First-principles data

At the PBE0-D3(BJ)//ωB97X-D3(BJ) level, the oxidative addition reaction Ru(dmbd)(CO)2 + H2S → RuH(dmbd)(SH)(CO)2 in the gas phase (dmbd: 2,3-dimethylbutadiene) (remark: the same calculation in ωB97M-V missed its lab check on activation energies) shows an activation enthalpy at 298 K (from separated reactants, singlet path) of -40.4 kJ/mol. According to HSE06 hybrid DFT, substitutional Fe on the Ge site in tetragonal GeO2 (charge +1, spin 3/2, about D2h symmetry, nucleus: O with 1 Fe at 1.84 Å and 2 Ge at 1.90 to 1.97 Å, 1.84 Å from the atom with the most spin, mean of 4 alike) has a net p spin on the atom (in its PAW sphere) of 0.023 electrons. According to r2SCAN-D4/SMD//B3LYP-D4, the aqueous cleavage of the Ti-O bond of TiF3-OSi(OH)3 (a cluster model of a silicate of Ti) by water (microsolvated by 3 additional waters, hydrolysis in pure water) (remark: this method missed its lab check; no saddle was found, so a constrained structure stands in for it; includes the metal's uptake of water; the metal may hold too few waters; forms with a further bridge, which can be much lower, were left out) has a Gibbs energy of the transition state relative to the separated reactants (Ti-O breaks, 25 °C) of -11.7 kJ/mol. According to r2SCAN meta-GGA, substitutional F on the O site complexed with substitutional Si on the Zr site in monoclinic O2Zr (charge -1, on the O site with 4 Zr at 2.15 to 2.27 Å, atom: F with 3 Zr at 2.19 to 2.29 Å, 3 O at 2.44 to 2.59 Å and 1 Si at 2.71 Å, part of the defect) has a Bader charge of F (ground state) of -0.81 e. According to PBEsol on r2SCAN geometries, vacancy-mediated Ti diffusion in B2Zr in P6/mmm (substitutional on the Zr site, paired with V_Zr) (remark: not checked against measurements; activation energies built on it missed their lab check) has a migration barrier (within the (001) plane) of 5.98 eV, a upper bound on the migration barrier (in all three dimensions) of 8.42 eV and a top of the highest hop in which the guest moves (above the lowest guest-vacancy pair) of 5.47 eV. According to ωB97X-D3(BJ), gaseous W(PF3)4⁺ (doublet, cation of: tetrakis(trifluorophosphine)tungsten) has a zero-point energy of 1.202 eV. At the r2SCAN+rVV10 level, the band of the Si-O stretch of OH bonded to Si (mixed with the motion of the slab's own bonds; bend of OH bonded to Si; the higher in wavenumber of 2 such; 2 modes per cell) at the reacting site after the step O-H* + SiMe3(NEt2) → O-SiMe2(NEt2)* + CH4 on Q³ α-cristobalite SiO2(101) surface (4.9 SiOH nm⁻²) (A_cell = 1.6 nm²) (remark: such values missed their lab check in r2SCAN+rVV10; the product may have lower forms) shows a harmonic wavenumber of the band's lowest mode of 962 cm-1, a harmonic wavenumber of the band's highest mode of 975 cm-1, a harmonic wavenumber (as seen by a field normal to the surface) of 963 cm-1 and a harmonic wavenumber (as seen by a field parallel to the surface) of 971 cm-1. At the PBE0-D3(BJ)/SMD//B3LYP-D4 level, H2F3⁻-induced Si–O bond scission in Si(CH3)2(OH)–OSi(OH)3 (low-k OSG cluster model) in aqueous solution (1 M etchant, 3 more waters treated explicitly, associative channel) (remark: this method missed its lab check; the change with temperature is unreliable) shows a log10 of the Eyring rate per bond in s⁻¹ (80 °C, 1 mol/L of etchant) of 0.5.